Formula, Space group, Functional, Result
NaMn₂InSe₄, I4̄2m, optB88-vdW, formation energy -0.6 eV/atom
Na3CrO3, P213, PBE+U, net magnetic moment 0.4 μB/atom